When the NaN3 (11-20)/ZrOS (110) interface is calculated with r²SCAN+rVV10 with HSE06 band edges, the valence offset (film less substrate) is -0.0567 eV and the conduction offset (film less substrate) is 1.70 eV.
When the GaAs (110)/hexagonal Si3N4 (10-10) interface, lattice match 2 is calculated with r²SCAN+rVV10 with HSE06 band edges, the valence offset (film less substrate) is 1.15 eV and the conduction offset (film less substrate) is -3.34 eV.